| Crystal | System | Functional | Remark | Activation energy Ea measured from the adsorbed state [eV] | E(TS) − E(separated reactants) [eV] | Reverse activation energy (largest rise from a minimum to a saddle point) [eV] | Maximum rise in energy from any state to a later one on the full reaction and desorption profile [eV] |
|---|---|---|---|---|---|---|---|
| α-cristobalite SiO2(101) surface with 4.9 single silanol groups/nm² | reaction O-H* + ScCp3 → O-Sc(C5H5)2* + CpH (first ligand exchange), simulation box cross-sectional area: 1.63 nm2 | rev-vdW-DF2//r2SCAN+rVV10 | r2SCAN+rVV10 missed its lab check on barriers | 0.27 | -0.80 | 0.74 | 0.51 |